Simulation summary

r2SCAN gives Zn5SCl4 [I41/a] a heat of formation of -0.82 eV/atom.
r2SCAN predicts that the (0001) face of BiY2NaS2 [P-3m1] has a surface formation energy of 0.47 J m-2.
r2SCAN gives Ca3SbO [Pm-3m] a heat of formation of -1.80 eV/atom.
r2SCAN predicts that InTiTaO6 [P312] has a calculated density of 6.97 g/cm^3, an E_compound − E_competing phases of 42 meV atom⁻¹ and an E_coh per atom of 6.39 eV/atom.
PBEsol predicts that the (0001) face of Al3Ti2N [P63/mmc] has a surface formation energy of 0.92 J m-2.
HSE06 gives rocksalt PmN (remark: 4f levels left out) a calculated smallest direct band-gap energy Eg,dir of 0.79 eV.
HSE06 predicts that B3S4I [P3121] has a calculated VBM–CBM gap of 3.73 eV.
r2SCAN predicts that Pb3Mg3Y2 [P63/mcm] has a magnetization M of 0.00 μ_B/atom.